HfCl4 adsorbed on a full inhibitor layer of p-toluidine (bound by toluidine → C7H8N* + ½ H2; 2.0 per nm²), less one molecule per cell, on bare W(110) (1.48 nm² cell) was studied in transition-state theory on rev-vdW-DF2//r2SCAN+rVV10 (remark: not checked against measurements; with estimated vibrations), where its Arrhenius activation energy of molecular desorption (250 °C) equals 3.17 eV, its log10 of the rate constant of molecular desorption in s⁻¹ (150 °C) equals -19.5, its log10 of the rate constant of molecular desorption in s⁻¹ (250 °C) equals -12.2 and its log10 of the rate constant of molecular desorption in s⁻¹ (350 °C) equals -7.3.
Within transition-state theory on ωB97M-V//r2SCAN+rVV10, tricarbonyl(1,3-cyclohexadiene)ruthenium adsorbed on a full inhibitor layer of trimethoxy(propyl)silane (bound by Si(nPr)(OMe)3 + H* → SiC5H13O2* + CH4O; 2.8 per nm²), less one molecule per cell, on amorphous SiO2 with 4.1 OH per nm² (1.45 nm² cell) (remark: not checked against measurements; one patch of a glass that a learned potential made; the slab has a lower form; with estimated vibrations) is found to have a Arrhenius activation energy of molecular desorption (250 °C) of 0.65 eV, a log10 of the rate constant of molecular desorption in s⁻¹ (150 °C) of 10.2, a log10 of the rate constant of molecular desorption in s⁻¹ (250 °C) of 11.8 and a log10 of the rate constant of molecular desorption in s⁻¹ (350 °C) of 12.8.
Within transition-state theory on r2SCAN+rVV10, dichlorobis(cyclopentadienyl)hafnium adsorbed on a full inhibitor layer of aniline (bound by aniline → C6H6N* + ½ H2; 1.9 per nm²), less one molecule per cell, on clean (0001) surface of ruthenium (1.57 nm² cell) (remark: not checked against measurements; with estimated vibrations) is found to have a Arrhenius activation energy of molecular desorption (250 °C) of 1.73 eV, a log10 of the prefactor of molecular desorption in s⁻¹ (250 °C) of 19.2, a log10 of the rate constant of molecular desorption in s⁻¹ (150 °C) of -1.5, a log10 of the rate constant of molecular desorption in s⁻¹ (250 °C) of 2.5 and a log10 of the rate constant of molecular desorption in s⁻¹ (350 °C) of 5.2.
Within transition-state theory on r2SCAN+rVV10, tricarbonyl(trimethylenemethane)ruthenium adsorbed on a full inhibitor layer of trichloro(propyl)silane (bound by Si(nPr)Cl3 → SiC3H7Cl2* + Cl*; 2.0 per nm²), less one molecule per cell, on clean (111) surface of copper (1.48 nm² cell) (remark: not checked against measurements; with estimated vibrations) is found to have a Arrhenius activation energy of molecular desorption (250 °C) of 1.26 eV, a log10 of the prefactor of molecular desorption in s⁻¹ (250 °C) of 17.6, a log10 of the rate constant of molecular desorption in s⁻¹ (150 °C) of 2.6, a log10 of the rate constant of molecular desorption in s⁻¹ (250 °C) of 5.5 and a log10 of the rate constant of molecular desorption in s⁻¹ (350 °C) of 7.4.
(1-ethyl-1,4-cyclohexadiene)(ethylbenzene)ruthenium adsorbed on a full inhibitor layer of butanal (bound by butanal → C4H8O*; 0.9 per nm²) on a-Si3N4 surface bearing 4.3 NH2 groups and 4.3 NH groups per nm² (1.16 nm² cell) was studied in transition-state theory on HSE06-D3(BJ)//r2SCAN+rVV10 (remark: not checked against measurements; one patch of a glass that a learned potential made; the slab has a lower form; with estimated vibrations), where its Arrhenius activation energy of molecular desorption (250 °C) equals 1.06 eV, its log10 of the rate constant of molecular desorption in s⁻¹ (150 °C) equals 6.4, its log10 of the rate constant of molecular desorption in s⁻¹ (250 °C) equals 8.9 and its log10 of the rate constant of molecular desorption in s⁻¹ (350 °C) equals 10.5.
Within transition-state theory on HSE06-D3(BJ)//r2SCAN+rVV10, isopropoxodimethylaluminium adsorbed on a full inhibitor layer of (dimethylamino)trimethylsilane (bound by SiMe3(NMe2) + H* → SiC3H9* + C2H7N; 2.7 per nm²) on non-crystalline Al2O3 with 7.2 surface OH groups per square nanometer (1.11 nm² cell) (remark: not checked against measurements; one patch of a glass that a learned potential made; the slab has a lower form; with estimated vibrations) is found to have a Arrhenius activation energy of molecular desorption (250 °C) of 1.23 eV, a log10 of the rate constant of molecular desorption in s⁻¹ (150 °C) of 8.5 and a log10 of the rate constant of molecular desorption in s⁻¹ (250 °C) of 11.3.
MoO2Cl2 adsorbed on a full inhibitor layer of trimethylamine (bound by NMe3 → C3H8N* + ½ H2; 3.3 per nm²), less one molecule per cell, on bare Mo(110) (1.54 nm² cell) was studied in transition-state theory on r2SCAN+rVV10 (remark: not checked against measurements; a better pose may have been missed; its electronic state is in doubt; with estimated vibrations), where its Arrhenius activation energy of molecular desorption (400 °C) equals 4.45 eV, its log10 of the prefactor of molecular desorption in s⁻¹ (400 °C) equals 18.2, its log10 of the rate constant of molecular desorption in s⁻¹ (250 °C) equals -24.7, its log10 of the rate constant of molecular desorption in s⁻¹ (400 °C) equals -15.1 and its log10 of the rate constant of molecular desorption in s⁻¹ (550 °C) equals -9.1.
Within transition-state theory on HSE06-D3(BJ)//r2SCAN+rVV10, WF6 adsorbed on non-crystalline HfO2 with 6.7 surface OH groups per square nanometer (1.19 nm² cell) (remark: not checked against measurements; includes a rearrangement of the surface; one patch of a glass that a learned potential made) is found to have a Arrhenius activation energy of molecular desorption (250 °C) of 2.22 eV, a log10 of the rate constant of molecular desorption in s⁻¹ (150 °C) of -9.0, a log10 of the rate constant of molecular desorption in s⁻¹ (250 °C) of -4.0, a log10 of the rate constant of molecular desorption in s⁻¹ (350 °C) of -0.5 and a log10 of the rate constant of molecular desorption in s⁻¹ (450 °C) of 1.9.
Bis(dimethylamino)dimethylsilane adsorbed on bare TiN(100) surface (1.16 nm² cell) was studied in transition-state theory on r2SCAN+rVV10 (remark: not checked against measurements), where its Arrhenius activation energy of molecular desorption (250 °C) equals 1.31 eV, its log10 of the prefactor of molecular desorption in s⁻¹ (250 °C) equals 20.5, its log10 of the rate constant of molecular desorption in s⁻¹ (150 °C) equals 4.8, its log10 of the rate constant of molecular desorption in s⁻¹ (250 °C) equals 7.8, its log10 of the rate constant of molecular desorption in s⁻¹ (350 °C) equals 9.8 and its log10 of the rate constant of molecular desorption in s⁻¹ (450 °C) equals 11.3.
Tricarbonyl(trimethylenemethane)ruthenium adsorbed on a full inhibitor layer of acetylacetone (enol) (bound by Hacac + OH* → C5H7O2* + H2O; 2.0 per nm²), less one molecule per cell, on non-crystalline TiO2 with 4.1 surface OH groups per square nanometer (1.46 nm² cell) was studied in transition-state theory on ωB97M-V//r2SCAN+rVV10 (remark: not checked against measurements; one patch of a glass that a learned potential made; with estimated vibrations), where its Arrhenius activation energy of molecular desorption (250 °C) equals 0.74 eV, its log10 of the rate constant of molecular desorption in s⁻¹ (150 °C) equals 8.7, its log10 of the rate constant of molecular desorption in s⁻¹ (250 °C) equals 10.4 and its log10 of the rate constant of molecular desorption in s⁻¹ (350 °C) equals 11.6.
H2O adsorbed on a full inhibitor layer of butylphosphonic acid (bound by BuPO3H2 + OH* → PC4H10O3* + H2O; 4.7 per nm²) on non-crystalline Ta2O5 with 4.7 surface OH groups per square nanometer (1.27 nm² cell) was studied in transition-state theory on rev-vdW-DF2//r2SCAN+rVV10 (remark: r2SCAN+rVV10 missed its lab check on layers' densities and losses; one patch of a glass that a learned potential made; the reference surface relaxed to a lower form; the slab has a lower form), where its Arrhenius activation energy of molecular desorption (250 °C) equals 0.45 eV, its log10 of the rate constant of molecular desorption in s⁻¹ (150 °C) equals 10.5, its log10 of the rate constant of molecular desorption in s⁻¹ (250 °C) equals 11.5, its log10 of the rate constant of molecular desorption in s⁻¹ (350 °C) equals 12.2 and its log10 of the rate constant of molecular desorption in s⁻¹ (450 °C) equals 12.7.
Within transition-state theory on optB88-vdW//r2SCAN+rVV10, aniline adsorbed on bare tetragonal W2N(001), of the β-Mo2N type (1.46 nm² cell) (remark: not checked against measurements; its electronic state is in doubt; the slab has a lower form) is found to have a Arrhenius activation energy of molecular desorption (250 °C) of 2.97 eV, a log10 of the rate constant of molecular desorption in s⁻¹ (150 °C) of -16.3, a log10 of the rate constant of molecular desorption in s⁻¹ (250 °C) of -9.5, a log10 of the rate constant of molecular desorption in s⁻¹ (350 °C) of -5.0 and a log10 of the rate constant of molecular desorption in s⁻¹ (450 °C) of -1.7.